First-principles data

- orthorhombic MnAl6, under uniaxial strain of -0.8% in the [010] direction: HSE calculated bandgap energy 0.00 eV; vs expt.: unstrained MnAl6 (Cmcm): band gap 0 eV (metallic, no gap)
- BeZnTe2 (Pm), 58% unlike-species pairs, Pm ordering: HSEsol calculated bandgap energy 2.55 eV
- Zr2SnSe6 (C2/m): HSE calculated bandgap energy 0.97 eV
- V4CoNi3Si4 (Pmm2), at a pressure of 6 GPa: HISS calculated bandgap energy 0.00 eV
- NaHCl2 (Pnnm), under uniaxial strain of +4.5% in the [010] direction: HSE calculated bandgap energy 6.80 eV
- Ga2AlNAs2 (P3m1): BEEF-vdW calculated bandgap energy 0.00 eV
- Ti6Ga2C (P4/mmm): GGA-PBEsol calculated bandgap energy 0.00 eV
- VSn2S4Se2 (Cm), opposite spins on successive (010) layers: r2SCAN+D3(BJ) (remark: doubtful: so small a gap may close between the k-points) calculated bandgap energy 0.06 eV
- IrRhNi4Al6 (I4mm): LDA calculated bandgap energy 0.00 eV
- TiSn2S6 (R-3): HSE06+D3(BJ) calculated bandgap energy 0.96 eV
- C5H4N2O3Se2 (P-1): LDA calculated bandgap energy 2.15 eV
- UGe3 (Pm-3m): GGA-PBEsol calculated bandgap energy 0.00 eV; vs expt.: band gap 0 eV (a metal, no gap)
- monoclinic Ga2Se3: M05-2X calculated bandgap energy 4.69 eV; vs expt.: band gap 1.98 eV (β, 300 K, indirect, optical absorption)
- CF5NS2 (P-1): HSE06+D3 calculated bandgap energy 4.77 eV
- Mg2AgAlTe4 (I-42m), (100) in-plane biaxial strain of -1.5%, no out-of-plane cell relaxation: GW (G0W0@HSE06) calculated bandgap energy 3.28 eV
- Hg3SnSe2Te2 (P4/mmm), in the Pb3SnSe2Te2 lattice: HSE calculated bandgap energy 0.00 eV
- Nb4Fe2NiPtSn4 (I-4): HSE calculated bandgap energy 0.77 eV
- Na2SrSe2 (P-3m1), (11-20) in-plane biaxial strain of +2%, no out-of-plane cell relaxation: GGA-PBEsol calculated bandgap energy 2.18 eV
- ordered ZnSe0.5Te0.5 (R3m): HSE calculated bandgap energy 1.58 eV; vs expt.: ZnSe0.5Te0.5 (alloy, F-43m): band gap 2.12 eV
- Cs2SrF4 (I4/mmm): vdW-DF calculated bandgap energy 5.65 eV
- Ca3Ag4In2 (C2/m), under uniaxial strain of +2.4% in the [100] direction: OFR2 calculated bandgap energy 0.00 eV
- Co2CuIn (P4/mmm): PBEsol+DMFT calculated bandgap energy 0.00 eV
- Na2SnCl4 (Cmmm), on the lattice of Na2SnBr4: DD-RSH-CAM calculated bandgap energy 5.07 eV
- Be2Cd3SSe4 (I-4m2), in the Be2Zn3SSe4 lattice: HSE calculated bandgap energy 2.35 eV